{"formula": "Rh2SnSb", "sg": "Pmc2_1, no. 26", "xc": "r2SCAN+rVV10", "bandwidth of hyperbolic dispersion [eV]": 0.02, "chroma √(a*² + b*²)": 5, "lightness index L*": 77.1, "colour coordinate a*": 1, "b* (yellowness/blueness)": 5, "smallest principal value of ħω_p [eV]": 2.61}
{"formula": "Co3Ni", "sg": "Pm-3m, no. 221", "xc": "r²SCAN", "bandwidth of hyperbolic dispersion [eV]": 0.00, "chroma √(a*² + b*²)": 4, "lightness index L*": 81, "colour coordinate a*": 4, "b* (yellowness/blueness)": 1, "smallest principal value of ħω_p [eV]": 7.22}
{"formula": "PdCu5Al2", "sg": "P4/mmm, no. 123", "xc": "r²SCAN", "bandwidth of hyperbolic dispersion [eV]": 0.00, "chroma √(a*² + b*²)": 15, "lightness index L*": 86.3, "colour coordinate a*": 4, "b* (yellowness/blueness)": 15, "smallest principal value of ħω_p [eV]": 5.69}
{"formula": "D024 TiPd3", "sg": "P63/mmc", "xc": "r²SCAN", "bandwidth of hyperbolic dispersion [eV]": 0.00, "chroma √(a*² + b*²)": 3, "lightness index L*": 85, "colour coordinate a*": 1, "b* (yellowness/blueness)": 2, "smallest principal value of ħω_p [eV]": 2.28}
{"formula": "TmCoSi2", "sg": "Cmcm, no. 63", "xc": "r²SCAN", "bandwidth of hyperbolic dispersion [eV]": 0.00, "chroma √(a*² + b*²)": 3, "lightness index L*": 69, "colour coordinate a*": 3, "b* (yellowness/blueness)": 0.0, "smallest principal value of ħω_p [eV]": 2.84}
{"formula": "MnPd2", "sg": "Pnma, no. 62", "xc": "r²SCAN", "bandwidth of hyperbolic dispersion [eV]": 0.00, "chroma √(a*² + b*²)": 1, "lightness index L*": 81, "colour coordinate a*": 1, "b* (yellowness/blueness)": -1, "smallest principal value of ħω_p [eV]": 3.23}
{"formula": "V4SiC2", "sg": "Cmcm", "xc": "r²SCAN", "bandwidth of hyperbolic dispersion [eV]": 0.00, "chroma √(a*² + b*²)": 7, "lightness index L*": 78, "colour coordinate a*": 1, "b* (yellowness/blueness)": 7, "smallest principal value of ħω_p [eV]": 2.52}
{"formula": "Ta6S", "sg": "P-1, no. 2", "xc": "r²SCAN", "bandwidth of hyperbolic dispersion [eV]": 0.00, "chroma √(a*² + b*²)": 2, "lightness index L*": 80, "colour coordinate a*": 0.00, "b* (yellowness/blueness)": 2, "smallest principal value of ħω_p [eV]": 1.69}
{"formula": "Ba3Ge2N2", "sg": "P2_1/m, no. 11", "xc": "r²SCAN", "bandwidth of hyperbolic dispersion [eV]": 0.62, "chroma √(a*² + b*²)": 4, "lightness index L*": 65, "colour coordinate a*": -1, "b* (yellowness/blueness)": 4, "smallest principal value of ħω_p [eV]": 0.40}
{"formula": "SrLaBi", "sg": "I4/mmm", "xc": "r2SCAN+rVV10", "bandwidth of hyperbolic dispersion [eV]": 0.36, "chroma √(a*² + b*²)": 5, "lightness index L*": 67, "colour coordinate a*": 0.00, "b* (yellowness/blueness)": -5, "smallest principal value of ħω_p [eV]": 0.73}
{"formula": "Dy2Ni2In", "sg": "P4/mbm, no. 127", "xc": "r2SCAN+rVV10", "bandwidth of hyperbolic dispersion [eV]": 0.00, "chroma √(a*² + b*²)": 3, "lightness index L*": 79.7, "colour coordinate a*": 0.00, "b* (yellowness/blueness)": 3, "smallest principal value of ħω_p [eV]": 3.61}
{"formula": "Th2Ru2Pb", "sg": "Cmmm, no. 65", "xc": "r²SCAN", "bandwidth of hyperbolic dispersion [eV]": 0.00, "chroma √(a*² + b*²)": 4, "lightness index L*": 79, "colour coordinate a*": 2, "b* (yellowness/blueness)": 3, "smallest principal value of ħω_p [eV]": 2.87}
{"formula": "Sc4C2As", "sg": "Cmcm, no. 63", "xc": "r²SCAN", "bandwidth of hyperbolic dispersion [eV]": 0.00, "chroma √(a*² + b*²)": 1, "lightness index L*": 69, "colour coordinate a*": 1, "b* (yellowness/blueness)": 0.0, "planar-surface αs [%]": 59}
{"formula": "IrGa2", "sg": "Fm-3m", "xc": "r2SCAN+rVV10", "bandwidth of hyperbolic dispersion [eV]": 0.00, "chroma √(a*² + b*²)": 7, "lightness index L*": 81, "colour coordinate a*": 3, "b* (yellowness/blueness)": 6, "smallest principal value of ħω_p [eV]": 7.73}
{"formula": "LuMoSi", "sg": "Pnma, no. 62", "xc": "r²SCAN", "bandwidth of hyperbolic dispersion [eV]": 0.00, "chroma √(a*² + b*²)": 1, "lightness index L*": 77, "colour coordinate a*": 1, "b* (yellowness/blueness)": -1, "smallest principal value of ħω_p [eV]": 2.37}
{"formula": "TiNiGa", "sg": "P-62m, no. 189", "xc": "r²SCAN", "bandwidth of hyperbolic dispersion [eV]": 0.22, "chroma √(a*² + b*²)": 1, "lightness index L*": 80, "colour coordinate a*": 1, "b* (yellowness/blueness)": 1, "smallest principal value of ħω_p [eV]": 0.80}
{"formula": "Tb6Ni2Hg", "sg": "Immm, no. 71", "xc": "r²SCAN", "bandwidth of hyperbolic dispersion [eV]": 0.00, "chroma √(a*² + b*²)": 5, "lightness index L*": 79, "colour coordinate a*": 4, "b* (yellowness/blueness)": 4, "smallest principal value of ħω_p [eV]": 1.51}
{"formula": "Ti5Si4", "sg": "P4_12_12, no. 92", "xc": "r²SCAN", "bandwidth of hyperbolic dispersion [eV]": 0.00, "chroma √(a*² + b*²)": 5, "lightness index L*": 76, "colour coordinate a*": 0.00, "b* (yellowness/blueness)": 5, "smallest principal value of ħω_p [eV]": 1.44}
{"formula": "Nb2B3", "sg": "Cmcm, no. 63", "xc": "r²SCAN", "bandwidth of hyperbolic dispersion [eV]": 0.00, "chroma √(a*² + b*²)": 3, "lightness index L*": 78.5, "colour coordinate a*": 0.00, "b* (yellowness/blueness)": 3, "smallest principal value of ħω_p [eV]": 4.81}
{"formula": "PaZrTc2", "sg": "P2_1/m, no. 11", "xc": "r²SCAN", "bandwidth of hyperbolic dispersion [eV]": 0.00, "chroma √(a*² + b*²)": 1, "lightness index L*": 82.7, "colour coordinate a*": 0.00, "b* (yellowness/blueness)": 1, "smallest principal value of ħω_p [eV]": 2.29}
{"formula": "Sc2BiAs", "sg": "P63/mmc", "xc": "r2SCAN+rVV10", "bandwidth of hyperbolic dispersion [eV]": 0.00, "chroma √(a*² + b*²)": 7, "lightness index L*": 73, "colour coordinate a*": -1, "b* (yellowness/blueness)": -7, "smallest principal value of ħω_p [eV]": 2.17}
{"formula": "FeSiB", "sg": "Cmcm, no. 63", "xc": "r²SCAN", "bandwidth of hyperbolic dispersion [eV]": 0.40, "chroma √(a*² + b*²)": 2, "lightness index L*": 72, "colour coordinate a*": 2, "b* (yellowness/blueness)": 0.0, "smallest principal value of ħω_p [eV]": 3.01}
{"formula": "Ta2S", "sg": "C2/m, no. 12", "xc": "r²SCAN", "bandwidth of hyperbolic dispersion [eV]": 0.00, "chroma √(a*² + b*²)": 3, "lightness index L*": 77.2, "colour coordinate a*": 1, "b* (yellowness/blueness)": 3, "smallest principal value of ħω_p [eV]": 2.39}
{"formula": "orthorhombic NiSi", "sg": "Pnma, no. 62", "xc": "r²SCAN", "bandwidth of hyperbolic dispersion [eV]": 0.00, "chroma √(a*² + b*²)": 5, "lightness index L*": 77, "colour coordinate a*": -4, "b* (yellowness/blueness)": 4, "smallest principal value of ħω_p [eV]": 4.96}